trigonal cobalticyanic acid in P3̄1m, #162, neutral nitrogen self-interstitial (Nᵢ), 32-atom supercell, elemental reference states
functional: SevenNet-0 (machine-learned potential)
defect formation energy: 5.87 eV

Pt₂SSe₃, neutral sulfur-on-platinum antisite (S_{Pt}) (next to 1 S and 5 Se) in a sheet, 24-atom supercell, elemental reference states
functional: DFT (PBEsol)
defect formation energy: 2.02 eV

trigonal CMoV in P3m1, #156, neutral vanadium monovacancy (v_{V}), 27-atom supercell, elemental reference states
functional: DFT (PBEsol)
defect formation energy: 4.40 eV

monoclinic Cd₂HgS₆Zn₃ in Pm, #6, neutral mercury-on-cadmium antisite (Hg_{Cd}) (site 2 of 2), 24-atom supercell, elemental reference states
functional: r2SCAN meta-GGA
defect formation energy: 1.19 eV

Mg4RhNi in P4/mmm, neutral Rh vacancy, 24-atom cell, from the pure elements
functional: r2SCAN meta-GGA
defect formation energy: 1.63 eV

Ba4Ca5 in I4/mmm, neutral Ca interstitial, 27-atom cell, Ca-rich
functional: DFT-LDA
remark: doubtful: it includes the strain energy of another functional's geometry
defect formation energy: 0.36 eV

tetragonal Mg₅Si₃Sr₂ in P4mm, #99, neutral silicon-on-magnesium antisite (Si_{Mg}) (8-fold site), 30-atom supercell, elemental reference states
functional: DFT (PBEsol)
defect formation energy: 0.36 eV

Cu2ZnSnSe2Te2 in Fmm2, neutral Zn-on-Cu antisite, 32-atom cell, from the pure elements
functional: DFT (PBEsol)
defect formation energy: -0.32 eV

NbFeCo4 in F-43m, neutral Nb vacancy, 24-atom cell, from the pure elements
functional: N12
defect formation energy: 4.35 eV

monoclinic Al₇AsGaP₇ in Cm, #8, neutral hydrogen at an interstitial site (Hᵢ), 32-atom supercell, elemental reference states
functional: vdW-DF3-opt1
remark: doubtful: it includes the strain energy of another functional's geometry
defect formation energy: 1.72 eV

hexagonal BaCdOPo in P6₃mc, #186, neutral barium self-interstitial (Baᵢ), 32-atom supercell, elemental reference states
functional: HSE06 hybrid DFT
remark: doubtful: it includes the strain energy of another functional's geometry
defect formation energy: 2.37 eV

YTaO4 in Pmn21, neutral Y-on-Ta antisite, 24-atom cell, from the pure elements
functional: r²SCAN+D3(BJ)-ATM
defect formation energy: 1.85 eV